{"formula": "ordered ScSe0.5Te0.5", "sg": "No. 12", "xc": "HSE06", "average volume per atom [Å^3/atom]": 22.5}
{"formula": "LaCu4In", "sg": "No. 216", "xc": "HSE06", "average volume per atom [Å^3/atom]": 17.1}
{"formula": "La3Y3InGa2Ge3", "sg": "No. 5", "xc": "r²SCAN+SOC", "average volume per atom [Å^3/atom]": 26.2}
{"formula": "Ag5Cu", "sg": "No. 123", "xc": "r²SCAN+SOC", "average volume per atom [Å^3/atom]": 16.3}